Compound; System; Theory; Result
the first intermediate in the aqueous cleavage of the Si-C bond of SiF3-CH3 (a cluster model of a low-k organosilicate) by HF; "6 further explicit waters, etchant at 1 mol/L, associative path; at this point: adduct"; ωB97M-V/SMD//B3LYP-D4; "Si-C Wiberg bond order (bond to the leaving group) 0.80; intrinsic atomic orbital charge on the central Si 1.94 e; intrinsic atomic orbital charge on the leaving C -0.94 e"
third transition state in the aqueous cleavage of the Si-C bond of SiF3-CH3 (a cluster model of a low-k organosilicate) by HF2⁻; "4 further explicit waters, etchant at 1 mol/L, associative path; at this point: Si-C breaks and 3 H transfers"; ωB97M-V/SMD//B3LYP-D4; "Si-C Wiberg bond order (bond to the leaving group) 0.39; intrinsic atomic orbital charge on the central Si 1.97 e; intrinsic atomic orbital charge on the leaving C -0.94 e"
transition state in the aqueous cleavage of the Si-C bond of Si(CH2SiH3)2F-CH2SiH3 (a cluster model of SiC or SiCO) by HF2⁻; "3 further explicit waters, etchant at 1 mol/L, direct path with no adduct; at this point: Si-F forms, Si-C breaks and H transfer"; ωB97M-V/SMD//B3LYP-D4; "Si-C Wiberg bond order (bond to the leaving group) 0.49; intrinsic atomic orbital charge on the central Si 1.68 e; intrinsic atomic orbital charge on the leaving C -1.05 e; Si-F Wiberg bond order (forming bond) 0.42"